Simulation summary

We ran DD-PBE0 on HSE06 geometries on the F_O-Nb_Hf associate in m-hafnia (charge 0, spin 1, on the O site with 3 Hf at a mean 2.08 Å, about C1 symmetry, nucleus: Hf with 7 O at 2.05 to 2.26 Å, 3.35 Å from the atom with the most spin) (remark: hardly checked against measurements for such a metal; the isotropic part lacks core polarization) and found that its ¹⁷⁷Hf isotropic hyperfine parameter a_iso is 7.44 MHz and its ¹⁷⁷Hf dipolar HFC A_dip (A∥ = A_iso + 2A_dip) is -0.19 MHz.
When the La_Zr-Vac_O associate in ordered Hf0.5Zr0.5O2 in Pc (polar orthorhombic phase, Hf and Zr in alternate (001) planes, charge 0, spin 1/2, on the O site with 1 Hf and 2 Zr at a mean 2.11 Å, about C1 symmetry, nucleus: Hf with 6 O at 2.04 to 2.20 Å, with the most spin) is calculated with HSE06 (remark: the isotropic part lacks core polarization), the ¹⁷⁷Hf isotropic hyperfine parameter a_iso is 149 MHz and the ¹⁷⁷Hf dipolar HFC A_dip (A∥ = A_iso + 2A_dip) is 11.5 MHz.